pristine Pt(111), reaction HfCl4 → HfCl3* + Cl* at a full inhibitor layer of butanethiol (bound by BuSH → C4H9S* + ½ H2; 5.4 per nm²), less one molecule per cell,, 1.67 nm² of surface per supercell | r2SCAN+rVV10 (remark: not checked against measurements; the inhibitors move aside, over an unknown barrier; the top may be a constrained point on the way into the layer) | transition-state energy relative to the separated reactants -0.51 eV | TS energy on the inhibited surface relative to that on the uninhibited surface, each at its best site 1.17 eV
amorphous Al2O3 with 7.2 OH per nm², reaction [C5H7O2]* + MoCl5 → Cl* + [C5H7O2]MoCl4* at a full inhibitor layer of acetylacetone (enol) (bound by Hacac + OH* → C5H7O2* + H2O; 3.6 per nm²), less one molecule per cell,, 1.11 nm² cell | r2SCAN+rVV10 (remark: not checked against measurements; an unconfirmed saddle; one patch of a glass that a learned potential made; the slab has a lower form) | transition-state energy relative to the separated reactants 0.85 eV | ΔE‡ (from the adsorbed state) 1.60 eV
methylated amorphous SiO2 (a model of SiOCH), with 2.8 Si-CH3 and 1.4 OH per nm², reaction O-H* + MoCl5 → O-MoCl4* + HCl at a full inhibitor layer of butylphosphonic acid (bound by BuPO3H2 + OH* → PC4H10O3* + H2O; 0.7 per nm²), 1.45 nm² cell | rev-vdW-DF2//r2SCAN+rVV10 (remark: not checked against measurements; one patch of a glass that a learned potential made; the slab may have a lower form) | transition-state energy relative to the separated reactants 1.59 eV | ΔE‡ (from the adsorbed state) 2.89 eV | TS energy on the inhibited surface relative to that on the uninhibited surface, each at its best site 1.65 eV | energy change of reaction from isolated reactants to adsorbed products 0.59 eV | ΔE_rxn (separated reactants → separated products) 0.92 eV
pristine Ru(0001), reaction Ru(EtCp)(NC4H4) → Ru(EtCp)* + NC4H4* (Ru(EtCp)(NC4H4) = (ethylcyclopentadienyl)(pyrrolyl)ruthenium) at a full inhibitor layer of acetylacetone (enol) (bound by Hacac → C5H7O2* + ½ H2; 2.5 per nm²), 1.57 nm² of surface per supercell | r2SCAN+rVV10 (remark: not checked against measurements; an unconfirmed saddle; the inhibitors move aside, over an unknown barrier; the top may be a constrained point on the way into the layer) | transition-state energy relative to the separated reactants 0.94 eV | ΔE‡ (from the adsorbed state) 1.87 eV | TS energy on the inhibited surface relative to that on the uninhibited surface, each at its best site 4.53 eV
(2×1)-reconstructed Si(100) surface with each dimer atom capped by a single H, etch step (*Si)2(*SiH)SiH + I(g) → (*Si)2(*SiH)Si• + HI(g) (I• taking H), simulation box with 1.18 nm² in-plane area | RPBE//r2SCAN+rVV10 (remark: r2SCAN+rVV10 missed its lab check on barriers; a lower path may exist; semilocal DFT tends to lower or remove radicals' barriers; the products lie above the transition state; the saddle covers only part of the step; without the halogen atom's spin-orbit coupling) | transition-state energy relative to the separated reactants -0.01 eV
bare Cu(111), reaction RuO4 → RuO3* + O* at a full inhibitor layer of methanesulfonic acid (bound by MeSO3H → CH3SO3* + ½ H2; 5.4 per nm²), less one molecule per cell,, 1.48 nm² cell | rev-vdW-DF2//r2SCAN+rVV10 (remark: not checked against measurements; the inhibitors move aside, over an unknown barrier; the reference layer relaxed to a lower form) | transition-state energy relative to the separated reactants 0.02 eV | ΔE‡ (from the adsorbed state) 1.25 eV | TS energy on the inhibited surface relative to that on the uninhibited surface, each at its best site 1.81 eV | energy change of reaction from isolated reactants to adsorbed products -0.26 eV
amorphous HfO2 with 6.7 OH/nm², reaction Hf(NMe2)4 → HfC8H24N4(H)* (in which the surface's O-H bond parts, with what it took from the surface in brackets; Hf(NMe2)4 = tetrakis(dimethylamido)hafnium) at a full inhibitor layer of methoxytrimethylsilane (bound by SiMe3(OMe) + H* → SiC3H9* + CH4O; 2.5 per nm²), less one molecule per cell,, 1.19 nm² of surface per supercell | HSE06-D3(BJ)//r2SCAN+rVV10 (remark: not checked against measurements; from a constrained structure, not a true saddle; one patch of a glass that a learned potential made) | transition-state energy relative to the separated reactants -0.84 eV | ΔE‡ (from the adsorbed state) 0.36 eV | TS energy on the inhibited surface relative to that on the uninhibited surface, each at its best site 1.64 eV
pristine W(110), reaction Mo(cht)(CO)3 → C10H7MoO3* + H* (by C-H scission; Mo(cht)(CO)3 = tricarbonyl(cycloheptatriene)molybdenum) at a full inhibitor layer of 3-hexyne (bound by hexyne → C6H9* + ½ H2; 3.4 per nm²), less one molecule per cell,, 1.48 nm² of surface per supercell | optB88-vdW//r2SCAN+rVV10 (remark: not checked against measurements; other bonds change too; the top may be a constrained point on the way into the layer) | transition-state energy relative to the separated reactants 0.82 eV | TS energy on the inhibited surface relative to that on the uninhibited surface, each at its best site 5.53 eV